Calculated properties

Co2GaB (space group C2/c) was studied in DFT-r2SCAN, where its cell volume per atom equals 9.9 A^3/atom. trigonal Al<sub>2</sub>HfSe<sub>5</sub> (space group P-3m1) was studied in r2SCAN+rVV10, where its cell volume per atom equals 25.0 A^3/atom. Hg2CuTi-type Cr<sub>2</sub>CoGa was studied in DFT-r2SCAN, where its cell volume per atom equals 12.7 A^3/atom. Within DFT-PBEsol, rhombohedral NiNbN<sub>2</sub> (space group R-3m) is found to have a cell volume per atom of 11.9 A^3/atom. Within r2SCAN+rVV10, rhombohedral NbO<sub>2</sub>(CO<sub>2</sub>) (space group R-3m) is found to have a cell volume per atom of 13.3 A^3/atom. Sr3As4O12Br2 (space group R-3) was studied in r2SCAN+rVV10, where its cell volume per atom equals 15.4 A^3/atom. tetragonal YFeOs (space group P4<sub>1</sub>22) was studied in DFT-r2SCAN, where its cell volume per atom equals 17.4 A^3/atom. Within DFT-r2SCAN, monoclinic Zr<sub>2</sub>WN<sub>4</sub> (space group P2<sub>1</sub>) is found to have a cell volume per atom of 12.2 A^3/atom. Within DFT-r2SCAN, Li8V5S14 (space group P21/m) is found to have a cell volume per atom of 16.3 A^3/atom. triclinic AuHfTiO<sub>5</sub> (space group P-1) was studied in r2SCAN+U, where its cell volume per atom equals 12.8 A^3/atom. CsW4O12 (space group Im-3m) was studied in DFT-r2SCAN, where its cell volume per atom equals 13.6 A^3/atom. cubic Ti<sub>3</sub>Sn (space group Pm-3n) was studied in DFT-r2SCAN, where its cell volume per atom equals 18.3 A^3/atom.